Calculated properties

Calculations on the (10-14) surface plane of L11 silver antimony ditelluride with the study of adsorption in BEEF-vdW (on RPBE's structures) yield a BEEF-vdW error estimate for E_ads(O) of 0.20 eV.

Calculations on the (001) surface plane of tetragonal Ti₄LiN₅ (No. 87) (slab: large) with the study of adsorption in BEEF-vdW (on RPBE's structures) yield a BEEF-vdW error estimate for E_ads(O) of 0.38 eV.

With the study of adsorption in BEEF-vdW (on RPBE's structures), we obtain for the (110) surface plane of tetragonal ThYN₂ (No. 123) a BEEF-vdW error estimate for E_ads(O) of 0.46 eV.